First-principles data

When a C dangling bond (backed by three Si) with N in place of the C near the interface of SiO2 on the polar faces of 4H-SiC (0.9 Å into the 4H-SiC from interface 2, the C face, (000-1), of 4H-SiC against SiO2) is calculated with r²SCAN (remark: one site in one model; shallow levels aren't counted), the stable charge state across the 4H-SiC band gap is 0.00 e. When an extra H atom at the dangling bond of a C atom bound to three Si atoms in the vicinity of the Al$_{2}$O$_{3}$/4H-SiC(0001) interface (d = 1.1 Å into 4H-SiC, interface 2: Al$_{2}$O$_{3}$/C-face 4H-SiC(000-1)) is calculated with HSE (remark: one site in one model; shallow levels aren't counted; a lower structure may be missing), the stable charge state across the 4H-SiC band gap is 0.00 e.